First-principles data

1. tetragonal SnGeS4 (#82), +2.4% uniaxial strain along [100], other dimensions held: DFT (PBE) calculated minimum direct band gap 2.090 eV
2. trigonal Y3LaO6 (#156): hybrid DFT (HSE06) calculated minimum direct band gap 5.897 eV